Computed values

We ran r2SCAN+rVV10 with HSE06 band edges on N_Sn in antiperovskite OSnSr3 (growth conditions giving the lowest defect formation energy) and found that its formation energy with the Fermi level at midgap is 2.98 eV. We ran DFT-HSE06 on Zn_In in AgInTe3Zn (Cm) and found that its (0/−1) level relative to the valence band maximum is 0.03 eV and its (0/−1) level's depth below the conduction band minimum is 0.99 eV. We ran r2SCAN+U on a (100) slab of Ba2CrO4 (Pnma) (Ba termination above 3 O, Cr and BaO) and found that its local magnetic moment of the topmost Cr atoms is 1.47 Bohr magnetons. When La_Sr in GeO4Sr2 (Fddd) (growth conditions giving the lowest defect formation energy) is calculated with r2SCAN with HSE06 band edges, the E_f(q = +1, EF = E_VBM) is -3.10 eV and the E_f(q = -1, EF = E_VBM) is 6.28 eV. We ran DFT-r2SCAN on a (110) slab of Li23Sr6 (Fm-3m) (2 Li termination above 2 Sr) and found that its WF is 2.9 eV. We ran r2SCAN with HSE06 band edges on Li on Zn's site in RbZn2(BO3)Cl2 (R32) (remark: further charges may be stable) and found that its E_ZPL (electron capture, initial charge 0) is 3.86 eV, its relaxation energy for electron capture in charge state 0 is 1.78 eV, its mean phonon energy ħω for electron capture at q = 0 is 54 meV, its classical nonradiative multiphonon (NMP) barrier for electron capture in charge state 0 is 0.61 eV, its luminescence band maximum for radiative capture of an electron by the defect with charge 0 is 2.08 eV and its PL band width W(300 K) for electron capture by the 0 state is 0.83 eV. When a (100) slab of O4SnTi (Cmmm) (O termination above TiSnO2, from the bulk band edges) is calculated with DFT-HSE06, the EA is 5.9 eV. We ran DFT-r2SCAN on a (001) slab of AgCaGe2Pd (I-4m2) (Ca termination above Ge and, on the other side, Ge termination above PdAg) and found that its mean surface excess energy per unit area is 1.04 J/m^2 and its average tensile surface stress (τ11 + τ22)/2 is -1.2 N/m. When a disordered solid solution of Mg0.25Zn0.75WO4 (P2/c) is calculated with DFT-r2SCAN, the heat of formation is -2.3 eV/atom. We ran DFT-r2SCAN on a (001) slab of Cu2O3Sr (Cmmm) (a half-occupied layer of Sr termination above Cu2O3) and found that its mean of the two principal surface stresses (tension positive) is -0.3 N/m. When Te vacancy in Mg2ZnTe3 (Cc) (site 4a at 0.38 0.08 0.14, in the growth that favours it most) is calculated with r2SCAN+rVV10 with HSE06 band edges, the E_f(q = +2, EF = E_VBM) is -0.04 eV, the E_f(q = +1, EF = E_VBM) is 1.52 eV, the E_f(q = 0, EF = E_VBM) is 2.69 eV, the E_f(q = -1, EF = E_VBM) is 5.07 eV, the E_f(q = -2, EF = E_VBM) is 7.17 eV and the E_f(q = -3, EF = E_VBM) is 10.64 eV. We ran r2SCAN with HSE06 band edges on Si_B in B2MgO5Sr (P21/c) (lattice site 4e (0.36, 0.63, 0.12), growth environment where the defect forms most readily) and found that its formation energy with the Fermi level at midgap is 0.87 eV. We ran DFT-r2SCAN on a (001) slab of AgDySe2 (P212121) (Se termination above DyAg, Se and Se, from the bulk band edges) (remark: 4f levels left out) and found that its E_vac − E_VBM is 6.0 eV. We ran r2SCAN+rVV10 with HSE06 band edges on H_i in CsPo2Sb (P21/c) (growth conditions giving the lowest defect formation energy) and found that its E_f(q = +1, EF = E_VBM) is 0.99 eV and its E_f(q = -1, EF = E_VBM) is 1.92 eV. We ran PBE0 on C on O's site next to Mo on In's site in bixbyite In2O3 (Ia-3) (remark: the host may rearrange around C_O–Mo_In(+8); C_O–Mo_In(+8) may not be converged; C_O(+5) may not be converged; a level of C_O–Mo_In may be missing) and found that its pair binding energy for C_O (q = +5) + Mo_In (q = +3) ⇌ (C_O–Mo_In) (q = +8) (isolated defects minus complex) is -4.44 eV. We ran DFT-HSE06 on Al_Zn–Cl_S in zincblende SZn (remark: the host may rearrange around Al_Zn–Cl_S(0)) and found that its pair binding energy for Fermi level at the conduction band minimum (isolated defects minus complex) is 0.69 eV and its pair binding energy for neutral pair from neutral constituents (isolated defects minus complex) is 0.69 eV.